First-principles data

compound  system  functional  remark  result
Al(N(CH<sub>3</sub>)<sub>2</sub>)I fragment adsorbed on the aluminum-terminated (110) surface of Al<sub>3</sub>Ta  -  rev-vdW-DF2  -  shortest Al-Ta distance (adsorbate Al, surface Ta) 2.62 angstrom; shortest Al-Al bond length at the adsorbate/surface interface 2.75 angstrom; shortest N-Al distance (adsorbate N, surface Al) 2.05 angstrom; Al–N bond length in the adsorbate 1.95 angstrom; C–N bond length in the adsorbate 1.48 angstrom; Al–I bond length in the adsorbate 2.57 angstrom
adsorption of AlCl3 on Ta-terminated θ-TaN(0001) (bare)  coverage 1.12 per nm², intact  rev-vdW-DF2  the surface is metastable, as it has a lower form; at best metastable, as a reacted form is lower in r2SCAN+rVV10  shortest adsorbate–surface Al–Ta distance 2.77 angstrom